First-principles data

La3Ga5SnO14 (P321), holes by r2SCAN+SOC → thermoelectric power at 300 K and a carrier density of 1e+18 cm⁻³ 732 μV/K, thermoelectric power at 300 K and a carrier density of 1e+19 cm⁻³ 534 μV/K, thermoelectric power at 300 K and a carrier density of 1e+20 cm⁻³ 338 μV/K, thermoelectric power at 300 K and a carrier density of 1e+21 cm⁻³ 157 μV/K
AgHgSBr (Pmma, No. 51) by r2SCAN+SOC → intrinsic a-axis thermopower at 900 K -809 μV/K, intrinsic Sbb(900 K) -532 μV/K, intrinsic c-axis thermopower at 900 K -827 μV/K
half-Heusler LuNiBi (F-43m) by DFT (r2SCAN) → vibrational Helmholtz energy A_vib at 50 K 23 meV per atom, vibrational Helmholtz energy A_vib at 100 K 17 meV per atom, vibrational Helmholtz energy A_vib at 200 K -7 meV per atom, vibrational Helmholtz energy A_vib at 298 K -43 meV per atom, vibrational Helmholtz energy A_vib at 600 K -196 meV per atom, vibrational Helmholtz energy A_vib at 1000 K -460 meV per atom
C16H14K2N6O5 (C2), electrons by HSE06+SOC → thermoelectric power at 900 K and a carrier density of 1e+18 cm⁻³ -697 μV/K, thermoelectric power at 900 K and a carrier density of 1e+19 cm⁻³ -498 μV/K, thermoelectric power at 900 K and a carrier density of 1e+20 cm⁻³ -300 μV/K, thermoelectric power at 900 K and a carrier density of 1e+21 cm⁻³ -99 μV/K